Simulation summary

Task: estimate the r²SCAN molecular dynamics result for the recoil ejection of HfCl3 from the surface of amorphous HfO2 with 6.7 OH per nm², then modified (added HCl: 5.0 per nm²) (single trajectory, E_recoil = 8.154 eV, HfCl3 with its bridging ligands kicked collectively along the outward normal, 4 Hf–O + 1 Cl–Hf bonds to the surface, Hf depth 1.85 Å below the top atom, cell area 1.19 nm², 0 K, leaving fragment = kicked atoms + ligands still attached − any lost) (remark: may be off, as the trajectory didn't conserve energy well; a learned potential made the glass).
Answer: normal kinetic energy of the departing fragment at 360.56 fs 0.36 eV and normal kinetic energy of the departing fragment at 455.29 fs 0.39 eV

Q: What does GGA-PBEsol give for the band of the Hf-O stretch of OH bonded to Hf (mixed with the motion of the slab's own bonds; the highest in wavenumber of 3 such; one mode per cell) at the reacting site before the step Hf-O-H* + ZnEt2 → Hf-O-ZnEt* + C2H6 (earlier: HfCl4 binds at O-H and loses Cl as HCl, then H2O replaces the grafted group's Cl with OH, releasing HCl (three times)) on α-cristobalite SiO2(101) surface with 4.9 single silanol groups per nm² (lateral cell size 1.6 nm²) (remark: not checked against measurements; less sure, as it couples to atoms that were held; rough, from few k-points)?
A: The integrated IR absorption intensity per cell, summed over both in-plane polarisations is 96 km/mol.

Task: estimate the GGA-PBEsol result for Ba-deficient BaZrO3 perovskite (1 Ba vacancy and 2 H on interstitial sites per 8 f.u.) (minimum-energy configuration among those tried, full stress relaxation, space group 25, pseudocubic axes a ≤ b ≤ c, no domain walls, at 0 K, fixed strain) (remark: the same calculation in r2SCAN+rVV10 missed its lab check).
Answer: mean static relative permittivity 41.8, a-axis static dielectric constant 45.9, static dielectric constant along b 36.8 and static relative permittivity along the c axis 42.7

Q: What does r²SCAN+rVV10 give for H-passivated Ge(111) slab, one H per top Ge atom, with 2.4 HCl per square nanometre adsorbed on it (lateral cell area of 1.25 nm²) (remark: a rebuilt layer, which a real surface needn't reach; from a provisional projection)?
A: The average H–Ge ICOHP of added H bonded to 1 Ge is -5.99 eV and the ⟨ICOBI⟩(H–Ge), added H, CN_Ge = 1 is 0.94.